| compound | symmetry | system | method | remark | result |
|---|---|---|---|---|---|
| LiSrB3S6 | Cc | - | r²SCAN | signs depend on the cell's orientation | piezo coefficient d31 -1.7 pC/N; piezo coefficient d32 0.5 pC/N; piezo coefficient d33 -0.8 pC/N; piezo coefficient d35 1.2 pC/N |
| NbKS2 | P6_3/mmc, #194 | p-type transport | HSE06 + SOC | - | Seebeck coefficient at 600 K and a carrier concentration of 1e+18 cm⁻³ 509 μV K⁻¹; Seebeck coefficient at 600 K and a carrier concentration of 1e+19 cm⁻³ 314 μV K⁻¹; Seebeck coefficient at 600 K and a carrier concentration of 1e+20 cm⁻³ 149 μV K⁻¹; Seebeck coefficient at 600 K and a carrier concentration of 1e+21 cm⁻³ 79 μV K⁻¹ |
| GeSi3 | P-4m2 | electrons | HSE06 + SOC | - | maximum PF/τ at 300 K 8.7 ×10¹⁰ W/(m K² s); maximum PF/τ at 600 K 35 ×10¹⁰ W/(m K² s); maximum PF/τ at 900 K 75 ×10¹⁰ W/(m K² s) |
| Ag2CdSiTe3Se | Cm | holes | HSE06 + SOC | - | Seebeck coefficient at 900 K and a carrier concentration of 1e+18 cm⁻³ 651 μV K⁻¹; Seebeck coefficient at 900 K and a carrier concentration of 1e+19 cm⁻³ 467 μV K⁻¹; Seebeck coefficient at 900 K and a carrier concentration of 1e+20 cm⁻³ 281 μV K⁻¹; Seebeck coefficient at 900 K and a carrier concentration of 1e+21 cm⁻³ 125 μV K⁻¹ |